Calculated properties

At the r2SCAN level, tetragonal CuMnRbSe2 in I-4m2, #119 shows a mean Bader atomic volume of rubidium of 27.4 Å^3, a mean Bader atomic volume of copper of 14.9 Å^3, a mean Bader atomic volume of manganese of 13.4 Å^3 and a mean Bader atomic volume of selenium of 32.2 Å^3.
At the r2SCAN level, AgSnF5 in C2/c shows a mean Bader atomic volume of silver of 20.6 Å^3, a mean Bader atomic volume of tin of 9.4 Å^3 and a mean Bader atomic volume of fluorine of 16.3 Å^3.
At the r2SCAN level, Ni2Rh9Ir in P4/mmm shows a mean Bader atomic volume of nickel of 10.4 Å^3, a mean Bader atomic volume of rhodium of 13.8 Å^3 and a mean Bader atomic volume of iridium of 15.0 Å^3.
At the r2SCAN level, tetragonal Mg4Pd3Zn in P4/mmm, #123 shows a volume per atom of 16.1 Å³/atom.
At the r²SCAN shifted to the HSE06 gap level, Sr2NdCu2GaO7 in Ima2 (remark: 4f levels left out) shows a direct absorption onset at α = 1 μm⁻¹ of 3.27 eV, a calculated optical absorption onset relative to E_g of 0.57 eV, a direct absorption onset at α = 10 μm⁻¹ of 3.46 eV, an α_direct at λ = 589 nm of 0.00 per μm and an ideal solar cell efficiency η (thickness L = 0.5 μm, direct absorption) of 1.9 %.
According to r²SCAN+rVV10, C15H12O5 in P-1 has an electron effective mass m_e* (13° off the b-axis) of 2.2 m_0 and an electron effective mass m_e* at 13° from a of 3.1 m_0.
At the r2SCAN level, rhombohedral Bi2Ga12O27Sr6 in R3, #146 shows a formation energy of -2.35 eV/atom.
At the r2SCAN level, monoclinic GeLa2Pd2 in C2/c, #15 shows a reflectivity (450 nm) of 43 %, a reflectivity (550 nm) of 52 %, a reflectivity (633 nm) of 54 % and a reflectivity (650 nm) of 54 %.
According to r²SCAN+rVV10 shifted to the HSE06 gap, C22H22Cl2CuN2O8S2 in P-1 has a refractive index at 589 nm at 51° to the c axis of 1.59, a refractive index at 589 nm for light polarized at 23° to b of 1.87 and a n (λ = 589 nm, E at 41° to a) of 1.98.
At the r2SCAN level, tetragonal AlNi2Pt2Ti2Zn in P-4m2, #115 shows a principal EFG component V_zz at the Ni site of -0.66 ×10²¹ V/m², an asymmetry parameter of the electric field gradient at Ni of 0.82, a Ni quadrupolar coupling constant C_Q (absolute value) of 2.58 MHz, a position of the highest-frequency peak in the nickel NQR spectrum of 1.42 MHz, a principal EFG component V_zz at the Zn site of 0.05 ×10²¹ V/m² and an asymmetry parameter of the electric field gradient at Zn of 0.00.
At the r2SCAN level, cubic Co2MnNb in Fm-3m, #225 shows a reflectivity (450 nm) of 60 %, a reflectivity (550 nm) of 53 %, a reflectivity (633 nm) of 50 % and a reflectivity (650 nm) of 49 %.
At the r²SCAN+rVV10 shifted to the HSE06 gap level, rhombohedral I6InSrTl2 in R3, #146 shows a RI (long-wavelength limit) of 2.37, a high-frequency dielectric constant of 5.62, an index of refraction at 589 nm of 2.29, a birefringence in the long-wavelength limit of 0.072, an optical birefringence at 589 nm of 0.102 and a direct absorption onset at α = 1 μm⁻¹ of 0.75 eV.
At the r2SCAN level, orthorhombic Au10BiZn2 in Fmmm, #69 shows an interband imaginary permittivity ε″ at 3 eV of 13 and an interband imaginary permittivity ε″ at 5 eV of 4.8.
At the r2SCAN level, hexagonal SiSn2Zr6 in P-62m, #189 shows a number of electrons in occupied 3p states per Si atom of 3.0 and an occupied Si 3p band center relative to the Fermi level of -2.79 eV.
At the r2SCAN level, tetragonal AlW in P4/nmm, #129 shows a principal EFG component V_zz at the W site of 0.61 ×10²¹ V/m², an asymmetry parameter of the electric field gradient at W of 0.00, a principal EFG component V_zz at the Al site of -1.89 ×10²¹ V/m², an asymmetry parameter of the electric field gradient at Al of 0.00, an Al quadrupolar coupling constant C_Q (absolute value) of 6.69 MHz and a position of the highest-frequency peak in the aluminum NQR spectrum of 2.01 MHz.
According to r2SCAN, Mg2Ag7In2 in Imm2 has a NN Ag–Ag separation of 2.77 Å, a first-neighbor distance r(Mg–Ag) of 2.86 Å and a first-neighbor distance r(Ag–In) of 2.88 Å.